DFT results

HfZr2MoSi4 (space group Pmmm), at 10 GPa; DFT (PBEsol); density of states within about 0.2 eV of the Fermi energy: 0.541 states/eV per atom
Ni4AgZn5 (space group P4/mmm), -1.5% uniaxial strain along [110]; DFT (PBE); density of states within about 0.2 eV of the Fermi energy: 0.329 states/eV per atom; strain-induced change in total energy: 0.879 meV per atom; longitudinal stress in uniaxial tension (+) or compression (−): -1.568 GPa